Calculated properties

Q: What does SCAN give for Ag2InLaO4 (P-3m1) (remark: doubtful: it includes the strain energy of another functional's geometry)?
A: The heat of formation is -1.76 eV per atom.

Q: What does SCAN+rVV10 give for MgO4Sc2 (R3m)?
A: The heat of formation is -3.66 eV per atom.

Q: What does TM give for InO6Sc3 (R-3)?
A: The heat of formation is -3.11 eV per atom.

Task: estimate the MS-PBEl result for AgRh (Pm-3m).
Answer: heat of formation 0.49 eV per atom

Q: What does HSE06 give for Al4InSb5 (Cm)?
A: The heat of formation is -0.27 eV per atom.

Task: estimate the PET-OMAD-S (machine-learned potential) result for Au2RhY (P4/mmm).
Answer: heat of formation -0.69 eV per atom

Q: What does OFR2 give for CdAg2TiS4 (I-4) (remark: doubtful: it includes the strain energy of another functional's geometry)?
A: The heat of formation is -0.73 eV per atom.

Q: What does rVV10 give for I3OTa (C2/m)?
A: The heat of formation is -1.49 eV per atom.

Task: estimate the SevenNet-0+D3(BJ) (machine-learned potential) result for Ba2CCl2N2 (C2/m).
Answer: heat of formation -1.76 eV per atom

Q: What does r2SCAN+SOC give for BrFPb (P4/nmm)?
A: The heat of formation is -1.81 eV per atom.

Task: estimate the MACE-MPA-0 (machine-learned potential) result for Cd2Hg2MgO5 (P1).
Answer: heat of formation -1.13 eV per atom

Q: What does mBEEF give for Cu2LaO4Sc (P-3m1)?
A: The heat of formation is -2.48 eV per atom.

Q: What does MACE-MPA-0 (machine-learned potential) give for BeCd4S5 (I-4)?
A: The heat of formation is -0.70 eV per atom.

Q: What does HSE06 give for Si3Ti2V (Amm2)?
A: The heat of formation is -0.54 eV per atom.

Q: What does HSE06 give for Mg5InSi (P4/mmm) (remark: doubtful: it includes the strain energy of another functional's geometry)?
A: The heat of formation is -0.04 eV per atom.

Q: What does HSE06 give for AgAsCu2Te4 (I-42m)?
A: The heat of formation is -0.12 eV per atom.

Task: estimate the LDA result for FeIrMnSn (Pmmm) (remark: doubtful).
Answer: heat of formation 0.06 eV per atom

Q: What does PBEsol+D3(BJ) give for β-Li3N (P63/mmc)?
A: The heat of formation is -0.51 eV per atom.
Experimentally, Li3N (P6/mmm) has a formation enthalpy of -165 kJ/mol (298 K).

Task: estimate the PET-MAD-S 1.6 (machine-learned potential) result for Sr2PdCuAs2 (P-6m2).
Answer: heat of formation -1.02 eV per atom

Task: estimate the SG4 result for As2BeMgP2PbSn (P1).
Answer: heat of formation -0.08 eV per atom

Q: What does r2SCAN give for Al3Ga2InN6 (P3m1)?
A: The heat of formation is -0.98 eV per atom.

Q: What does r2SCAN+D3(BJ) give for Ga6InZn (P4/mmm) (remark: doubtful: it includes the strain energy of another functional's geometry)?
A: The heat of formation is 0.13 eV per atom.

Task: estimate the LDA result for Si6VW2 (C222) (remark: doubtful: it includes the strain energy of another functional's geometry).
Answer: heat of formation -0.45 eV per atom

Q: What does PBEsol+D3(BJ) give for Ag2Ga4HgLa2Zn (C222) (remark: doubtful: it includes the strain energy of another functional's geometry)?
A: The heat of formation is -0.49 eV per atom.